Calculated properties

| compound | symmetry | case | theory | remark | result |
|---|---|---|---|---|---|
| amorphous SiO<sub>2</sub> slab bearing 4.1 OH per square nanometer of surface | - | band of the rock of CH2 bonded to C and N (mixed with the rock of CH3 bonded to C; the lower in wavenumber of 2 such; 2 modes per cell) at the reacting site before the step O-H* + (O)2Hf(NEtMe)2* → (O)3Hf(NEtMe)* + HNEtMe (earlier: Hf(NEtMe)4 binds at O-H and loses NEtMe as HNEtMe, then the grafted group loses NEtMe as HNEtMe to another O-H), 1.5 nm² cell | r²SCAN+rVV10 | one small patch, and a learned potential made the glass | relative contribution of the named vibration to the band 45 % |
| surface reaction N<sub>2</sub>H<sub>4</sub>(ads) → NH<sub>2</sub>NH(ads) + H(ads) on Cp-covered Rh(111) (1.3 Cp nm⁻²) | - | 1.57 nm² cell | optB88-vdW//rev-vdW-DF2 | the same calculation in rev-vdW-DF2 missed its lab check on clean surfaces' barriers | intrinsic activation energy of the surface step, from the adsorbed reactant 0.76 eV; reverse activation barrier from the separately adsorbed products 1.15 eV |
| reaction Al(CH3)3* → Al(CH3)2* + CH3* on Al-terminated γ-TiAl(110) precovered with 4.4 N(CH3)2 per nm² | - | 1.37 nm² cell | optB88-vdW//rev-vdW-DF2 | this method puts whole depositions too far uphill; an adsorbed state may be short-lived; it may split as it lands; the layer rearranges into a higher form than its reference, and a lower one may exist | ΔE<sub>rxn</sub> (species adsorbed separately) 0.05 eV |
| OsAl | No. 221 | P<sub>i</sub>, most stable site, P next to 2 Al and 4 Os | DFT-r2SCAN | - | P LVM energy (lowest of 3 modes, fixed host) 62 meV; P LVM energy (middle of 3 modes, fixed host) 62 meV; highest vibrational mode energy ħω of P (host atoms fixed) 65 meV |
| amorphous indium-gallium oxide (1:1 In:Ga) | - | H atom (neighbours Ga at 1.56 Å (which has 3 O), In at 2.24 Å (5 O); nearest O at 2.69 and 2.85 Å) at an O vacancy holding one H (charge -1; as H on metal; the missing O was bonded to 2 In and 1 Ga; nearest metals Ga at 1.9 Å, In at 2.3 Å, In at 2.5 Å, In at 3.6 Å and Ga at 3.7 Å) | DFT-r2SCAN | such values missed their lab check, which had only other elements; a learned potential made the glass; it may ionize in a larger cell; metals trap two of the electrons, and in HSE06 such forms are almost never as stable as charge +1 | ²H C_Q 0.082 MHz; electric-field-gradient (EFG) asymmetry η 0.10 |
| H/Si<sub>0.5</sub>Ge<sub>0.5</sub>(100)-(2×1) at a coverage of one H on each dimer atom | - | etch step (*Ge)(*Si)(*SiH)Ge(OH) + H2O(g) → (*Ge)(*SiH)Ge(OH)2 + *SiH (H2O breaking the Ge-Si back bond), at the Ge that starts bonded to O at 1.81, Si at 2.40, Si at 2.48 and Ge at 2.45 Å, whose 2.40 Å bond breaks, 1.22 nm² cell | RPBE//r²SCAN+rVV10 | r2SCAN+rVV10 missed its lab check on barriers; one random arrangement of the alloy | energy barrier from the adsorbed reactants to the transition state 1.76 eV; E<sub>TS</sub> (relative to separated reactants) 1.74 eV; reverse activation energy 1.03 eV |
| wurtzite gallium nitride | - | (B<sub>Ga</sub>–Cd<sub>Ga</sub>) defect complex, charge 0, spin 1/2, about C1 symmetry, nucleus: Ga with 4 N at 1.94 to 2.00 Å, 3.28 Å from the atom with the most spin | r²SCAN on HSE06 geometries | - | C<sub>Q</sub>(⁶⁹Ga) 6.85 MHz; spin-up minus spin-down electron count in the atom's Voronoi cell -0.002 electrons |
| amorphous gallium-zinc oxide (1:5 Ga:Zn) | - | O atom (bonded to 4 Zn; 3.69 Å from the defect) at an O vacancy with one H 2.6 Å away (charge -1; as H on metal; the missing O was bonded to 1 Ga and 2 Zn; the metals nearest to the vacant site are Zn at 1.4 Å, Zn at 1.5 Å, Zn at 1.8 Å, Ga at 2.5 Å and Zn at 2.9 Å) | HSE06 on r²SCAN geometries | such values missed their lab check; a learned potential made the glass; it may ionize in a larger cell; metals trap two of the electrons, and in HSE06 such forms are almost never as stable as charge +1 | NQCC C_Q for ¹⁷O 2.18 MHz |
| AlAs | F-43m | Fe on Al's site at the As core of the 90° Shockley partial, Burgers vector 1/6⟨112⟩, line along ⟨110⟩, glide plane (111), core structure: glide set, with the double-period reconstruction, one defect per 16.1 Å of line | HSE06 on r²SCAN geometries | the same calculation in r2SCAN missed its lab check in Si; includes the potential of a charged line, which depends on the cell | binding energy to the dislocation (positive = attractive) at a Fermi level 0.77 eV above the VBM 0.79 eV; binding energy to the dislocation (positive = attractive) at a Fermi level 1.45 eV above the VBM 0.84 eV |
| interstitial O near the interface of SiO2 on 4H-SiC(1-100) | - | 5.5 Å into the 4H-SiC from interface 2, bonded to 1 C + 1 Si at charge 0, bonded to 4 Si at charge -2 | DFT-HSE06 | one site in one model; a metastable level; its depth differs with its charge; this method missed its lab check | trap energy E<sub>T</sub> − E<sub>V</sub> for the -1/-2 transition, with E<sub>V</sub> of 4H-SiC 1.61 eV; -1/-2 charge-transition level with respect to the 4H-SiC CBM, positive below it 1.52 eV; trap energy E<sub>T</sub> − E<sub>V</sub> for the -1/-2 transition, with respect to the a-SiO<sub>2</sub> valence band 4.10 eV; (-1/-2) charge transition level below the CBM of amorphous SiO<sub>2</sub> 3.37 eV |
| an O vacancy with added S near the interface of amorphous Al2O3 on amorphous InGa3Zn2O8 | - | 0.7 Å into the amorphous Al2O3 from interface 1 | TASK | one site in one model; a metastable level in HSE06; the passivant doesn't stay bonded at the defect; includes a wider rearrangement of the stack; an unsure charge correction; its depth differs with its charge; the same calculation in HSE06 missed its lab check | trap energy E<sub>T</sub> − E<sub>V</sub> for the +6/+5 transition, with respect to the a-InGa<sub>3</sub>Zn<sub>2</sub>O<sub>8</sub> valence band 2.06 eV; trap energy E<sub>T</sub> − E<sub>V</sub> for the +5/+4 transition, with respect to the a-InGa<sub>3</sub>Zn<sub>2</sub>O<sub>8</sub> valence band 0.47 eV |
| intermediate state in In-N bond cleavage by F⁻(aq) in InN modeled as the cluster InCl<sub>2</sub>(H<sub>2</sub>O)-NHIn(OH)<sub>2</sub>(H<sub>2</sub>O) | - | 3 further explicit waters, etchant at 1 mol/L, a path on which the metal first binds the new group; at this point: with the bond whole and a new group other than water on the metal | ωB97M-V/SMD//B3LYP-D4 | - | In-N Wiberg bond order (bond to the leaving group) 0.42; central In atomic charge (IAO) 1.32 e; IAO atomic charge on the departing N atom -1.01 e; Wiberg bond index of the newly formed In–F bond 0.34 |
| amorphous Ga-Zn oxide (Ga:Zn = 2:1) | - | O atom (bonded to 2 Ga and 1 Zn at 1.82 to 1.96 Å), defect-free, quenched sample 6 | HSE06 on r²SCAN geometries | such values missed their lab check; a learned potential made the glass | NQCC C_Q for ¹⁷O 6.10 MHz |
| Ti–N bond cleavage in Ti(OH)<sub>3</sub>-NH<sub>2</sub> (a cluster model of an oxidized titanium nitride surface) by H<sub>3</sub>PO<sub>4</sub> in aqueous solution | - | 3 further explicit waters, etchant at 1 mol/L, a path on which the metal first binds the new group | ωB97M-V/C-PCM//B3LYP-D4 | this method missed its lab check; includes the metal's uptake of water; the metal may hold too few waters | Gibbs free energy of the reactant complex relative to the separated reactants at 25 °C -44.8 kJ/mol; intermediate free energy referenced to the free reactants (bond not yet broken, entering group other than water bonded to the metal, 25 °C) -80.8 kJ/mol; free energy of the second transition state (Ti–N bond breaking and hydrogen transfer) with respect to the isolated reactants at 25 °C -30.7 kJ/mol; free energy of the product complex with respect to the isolated reactants at 25 °C -77.1 kJ/mol |
| Mo(N(CH<sub>3</sub>)<sub>2</sub>)4/Mo(321) with 16.2 nm⁻² of preadsorbed B | - | 1.67 nm² cell | rev-vdW-DF2 | includes a transfer of charge that depends on the cell, and is probably overstated | longest Mo-N bond length in the adsorbate 1.95 Å; longest C-N bond length in the adsorbate 1.47 Å; internal C-H bond length of the adsorbate 1.15 Å |
| anatase titanium dioxide | No. 141 | Co<sub>Ti</sub>, charge +1, spin 1, about Cs symmetry, nucleus: Co with 6 O at 1.77 to 1.94 Å, part of the defect and with the most spin | r²SCAN on HSE06 geometries | a lower, rearranged state exists | spin-up minus spin-down electron count in the atom's Voronoi cell 0.996 electrons |
| HCHO* dissociation to CH<sub>2</sub>* + O* on C<sub>2</sub>H<sub>5</sub>/Ru(0001) with 5.9 C<sub>2</sub>H<sub>5</sub> species/nm² | - | 1.02 nm² cell | harmonic transition-state theory on optB88-vdW//rev-vdW-DF2 | the same calculation in rev-vdW-DF2 missed its lab check on clean surfaces' barriers; any barrier to entering the layer is left out | decadic logarithm of the reactive sticking coefficient at 300 °C in the absence of blocking by the layer -4.7 |
| monoclinic arsenic telluride | - | Mn<sub>i</sub> | DD-RSH-CAM | this charge state isn't settled | nearest-neighbour distance d<sub>NN</sub> of Mn (neighbour: Te), charge +2 2.87 Å; nearest-neighbour distance d<sub>NN</sub> of Mn (neighbour: As), charge 0 2.54 Å |
| an O vacancy with added Cl near the interface of amorphous La2O3 on amorphous SiO2 | - | 0.5 Å into the amorphous La2O3 from interface 1 | DFT-HSE06 | one site in one model; its depth differs with its charge; this method missed its lab check | a<sub>iso</sub> (29Si, atom with the most spin, q = 0) -1151.7 MHz |
| Ga-site vacancy close to the Al<sub>2</sub>O<sub>3</sub>/In<sub>0.5</sub>Ga<sub>0.5</sub>As(001) interface (As-terminated substrate) | - | 5.4 Å into the In0.5Ga0.5As from interface 2, the lower As-terminated (001) face of In0.5Ga0.5As against Al2O3, at a site bonded to 4 As, Fermi level at the VBM of In0.5Ga0.5As, against α-Ga | DFT-HSE06 | one site in one model; the defect moves or rebonds away from this site; not converged with the cell's size; a hybrid's energy for a metal is a doubtful reference; not checked against measurements | E<sub>form</sub>(q = +1) 2.31 eV |
| 4H-SiC | P63mc | Ge on Si's site next to P on Si's site, 4H polytype, charge +1, Cs symmetry, atom: the defect's P, with 4 C as neighbours | PBEsol at r²SCAN's lattice | - | largest wavenumber from the one-atom partial Hessian (rest of the lattice frozen) 514 cm-1 |
| the gas-phase protolysis RuF5 + (CH3)3CNH2 → Ru((CH3)3CNH)F4 + HF | - | - | transition-state theory with Eckart tunneling on ωB97M-V//ωB97X-D3(BJ) | this method missed its lab check on rates; in ωB97M-V at 300 °C it's limited by collisions, so only an upper bound; needs a change of spin, so may be far slower; overstated, as the saddle lies below the reactants | decadic logarithm of the limiting high-pressure rate constant k<sub>∞</sub> in cm³ molecule⁻¹ s⁻¹ at 100 °C on the quartet potential energy surface -9.5; decadic logarithm of the limiting high-pressure rate constant k<sub>∞</sub> in cm³ molecule⁻¹ s⁻¹ at 200 °C on the quartet potential energy surface -9.5; decadic logarithm of the limiting high-pressure rate constant k<sub>∞</sub> in cm³ molecule⁻¹ s⁻¹ at 300 °C on the quartet potential energy surface -9.4; decadic logarithm of the limiting high-pressure rate constant k<sub>∞</sub> in cm³ molecule⁻¹ s⁻¹ at 400 °C on the quartet potential energy surface -9.4 |
| hydroxyl-terminated α-Al<sub>2</sub>O<sub>3</sub>(0001) (15.3 μ-OH/nm²) | - | band of the Al-O stretch of OH bonded to two Al and Hf (one mode per cell) at the reacting site after the step O-H* + HfI4 → O-HfI3* + HI, 1.4 nm² cell | rev-vdW-DF2 | not checked against measurements; the product may have lower forms; less sure, as it couples to atoms that were held | per-cell infrared absorption intensity for light polarized normal to the surface 35 km/mol |
| gas-phase addition of H<sub>2</sub>S to MoOCl<sub>4</sub> to form Mo(OH)(SH)Cl<sub>4</sub> | - | - | transition-state theory with Eckart tunneling on PBE0-D3(BJ)//ωB97X-D3(BJ) | not checked against measurements; may be far slower at low pressure | log₁₀ of the second-order rate constant (cm³ molecule⁻¹ s⁻¹) in the infinite-pressure limit at 100 °C -29.2; log₁₀ of the second-order rate constant (cm³ molecule⁻¹ s⁻¹) in the infinite-pressure limit at 200 °C -25.9; log₁₀ of the second-order rate constant (cm³ molecule⁻¹ s⁻¹) in the infinite-pressure limit at 300 °C -23.7; log₁₀ of the second-order rate constant (cm³ molecule⁻¹ s⁻¹) in the infinite-pressure limit at 400 °C -22.2 |
| clean Pd(111) surface after uptake of 1.3 Cl atoms/nm² | - | 0.79 nm² cell | r²SCAN+rVV10 | its electronic state is in doubt; r2SCAN+rVV10's magnetism here may be an artefact; this method missed its lab check on level shifts | work function 5.38 eV; work function change relative to the unmodified surface 0.12 eV |
| TiSi2 | Cmcm | Br trapped at a vacancy of Ti | PBEsol on rescaled r²SCAN geometries | not checked against measurements; the lowest interstitial has a host atom off its site, which may take a high barrier to reach | log₁₀(N<sub>vac</sub>/N<sub>host</sub>) for a trapped Br fraction of 0.5 at T = 100 °C -47.9; log₁₀(N<sub>vac</sub>/N<sub>host</sub>) for a trapped Br fraction of 0.5 at T = 400 °C -26.6; log₁₀(N<sub>vac</sub>/N<sub>host</sub>) for a trapped Br fraction of 0.5 at T = 800 °C -16.8 |
| gaseous SnH2 | - | name: tin dihydride | binary-encounter-Bethe (BEB) theory on G0W0 levels//ωB97X-D3(BJ) | not checked against measurements | position of the maximum in the electron ionisation cross-section 47 eV |
| Pt (platinum) | No. 225 | step running along the [011] direction on the (100) facet, unreconstructed, one layer high, from the vicinal (3 -1 1) surface with terraces 4.2 Å wide | DFT-PBEsol | rough, as it depends on the slab's thickness; such dipoles came out smaller than the few measured ones | dipole moment per step-edge period μ<sub>step</sub> (positive for a work function decrease) 0.044 D |
| hexagonal La2O3 | P-3m1 | Hf on La's site next to interstitial O, charge +2, spin 1/2, about C1 symmetry, nucleus: O with 1 Hf at 2.05 Å and 3 La at 2.43 to 3.03 Å, 2.43 Å from the atom with the most spin | DFT-HSE06 | - | atomic p spin population ρ<sub>p</sub> (PAW sphere) 0.222 electrons |
| Si–N bond cleavage by aqueous HF<sub>2</sub>⁻ in the silicon nitride cluster model Si(OH)<sub>3</sub>-NHSiH<sub>3</sub> | - | 4 further explicit waters, etchant at 1 mol/L, associative path | LC-ωPBE-D3(BJ)/SMD//B3LYP-D4 | this method missed its lab check | Gibbs free energy of the reactant complex relative to the separated reactants at 25 °C 19.4 kJ/mol; Gibbs free energy difference ΔG at 25 °C of transition state 1 (Si-F formation accompanied by H transfer) with respect to the sum of the isolated reactants 50.6 kJ/mol; Gibbs free energy at 25 °C of adduct intermediate Int1 referenced to the infinitely separated reactants 34.5 kJ/mol; free energy of the hydrogen-transfer transition state TS2 with respect to the isolated reactants at 25 °C 49.3 kJ/mol; Gibbs free energy change from the separated reactants to the second intermediate, an adduct, at 25 °C 3.3 kJ/mol; relative Gibbs energy of TS3 (Si-N scission, 25 °C, separated reactants = 0) 7.7 kJ/mol |
| ZnS | F-43m | Sb on S's site at the intrinsic stacking fault on (111), charge -1 | PBEsol on r²SCAN geometries | not checked against measurements | dopant segregation energy at the site closest to the fault plane, taken from the side of the polar fault with the lower dopant energy, negative values meaning segregation is favored 0.012 eV; minimum segregation energy over sites near the planar fault, for the side of the polar fault on which the defect has the lower energy, negative if bound to the fault 0.005 eV |
| ScCl<sub>3</sub>/Al<sub>3</sub>Sc(111) adsorption system (Al/Sc-terminated, 5.2 C<sub>2</sub>H<sub>5</sub>/nm² preadsorbed) | - | 1.16 nm² cell | RPBE//rev-vdW-DF2 | the same calculation in rev-vdW-DF2 missed its lab check on clean surfaces; it binds differently on the clean surface | change in adsorption energy relative to the clean surface (positive = weaker binding) 1.67 eV |